Computed values

- Zn9Ag2Mg (space group #191): r2SCAN absorptive part of the interband relative permittivity at 3 eV 8.9, absorptive part of the interband relative permittivity at 5 eV 1.9
- GaPtEr (space group #62): r2SCAN absorptive part of the interband relative permittivity at 0.5 eV 68, absorptive part of the interband relative permittivity at 0.75 eV 55, absorptive part of the interband relative permittivity at 1 eV 39, absorptive part of the interband relative permittivity at 1.25 eV 23, absorptive part of the interband relative permittivity at 1.5 eV 17, absorptive part of the interband relative permittivity at 2 eV 12
- Au3Zn2Ga2 (space group C2/m): r2SCAN absorptive part of the interband relative permittivity at 3 eV 9.6, absorptive part of the interband relative permittivity at 5 eV 4.3
- Pd2Mg (space group #12): r2SCAN absorptive part of the interband relative permittivity at 3 eV 9.6, absorptive part of the interband relative permittivity at 5 eV 4.8
- MgFe6P4 (space group P-6m2): r2SCAN absorptive part of the interband relative permittivity at 0.5 eV 60, absorptive part of the interband relative permittivity at 0.75 eV 45, absorptive part of the interband relative permittivity at 1 eV 42, absorptive part of the interband relative permittivity at 1.25 eV 31, absorptive part of the interband relative permittivity at 1.5 eV 22, absorptive part of the interband relative permittivity at 2 eV 18
- Au6MgSc (space group #12): r2SCAN absorptive part of the interband relative permittivity at 0.5 eV 74, absorptive part of the interband relative permittivity at 0.75 eV 43, absorptive part of the interband relative permittivity at 1 eV 34, absorptive part of the interband relative permittivity at 1.25 eV 26, absorptive part of the interband relative permittivity at 1.5 eV 27, absorptive part of the interband relative permittivity at 2 eV 19
- Rh2CaBaN2 (space group #115): r2SCAN absorptive part of the interband relative permittivity at 0.5 eV 26, absorptive part of the interband relative permittivity at 0.75 eV 27, absorptive part of the interband relative permittivity at 1 eV 12, absorptive part of the interband relative permittivity at 1.25 eV 8.9, absorptive part of the interband relative permittivity at 1.5 eV 6.7, absorptive part of the interband relative permittivity at 2 eV 4.1
- La4P3O4 (space group #38): r2SCAN absorptive part of the interband relative permittivity at 3 eV 5.9, absorptive part of the interband relative permittivity at 5 eV 5.4
- BiCu2Pd9 (space group #123): r2SCAN absorptive part of the interband relative permittivity at 3 eV 11, absorptive part of the interband relative permittivity at 5 eV 6.1
- NiCoZr6 (space group #38): r2SCAN absorptive part of the interband relative permittivity at 3 eV 16, absorptive part of the interband relative permittivity at 5 eV 9.2
- Ni2TbP2 (space group #139): r2SCAN absorptive part of the interband relative permittivity at 0.5 eV 17, absorptive part of the interband relative permittivity at 0.75 eV 25, absorptive part of the interband relative permittivity at 1 eV 32, absorptive part of the interband relative permittivity at 1.25 eV 29, absorptive part of the interband relative permittivity at 1.5 eV 19, absorptive part of the interband relative permittivity at 2 eV 13
- SnPt5 (space group #155): r2SCAN absorptive part of the interband relative permittivity at 0.5 eV 86, absorptive part of the interband relative permittivity at 0.75 eV 61, absorptive part of the interband relative permittivity at 1 eV 52, absorptive part of the interband relative permittivity at 1.25 eV 39, absorptive part of the interband relative permittivity at 1.5 eV 27, absorptive part of the interband relative permittivity at 2 eV 20